{"formula": "AgSb2F12", "sg": "P-1, no. 2", "case": "2D slab, 1-layer", "xc": "rVV10", "work function Φ [eV]": 9.72}
{"formula": "Ca3Mg2In3", "sg": "Immm, no. 71", "case": "(010) facet, d_slab = 9.8 Å", "xc": "r²SCAN", "work function Φ [eV]": 3.20}
{"formula": "IrCo4", "sg": "I4/m, no. 87", "case": "(110) facet, d_slab = 7.9 Å", "xc": "r²SCAN", "work function Φ [eV]": 4.32}
{"formula": "Au3Cu2Ge", "sg": "P4/mmm, no. 123", "case": "(110) facet, d_slab = 4.4 Å", "xc": "HSE12+SOC", "work function Φ [eV]": 4.70}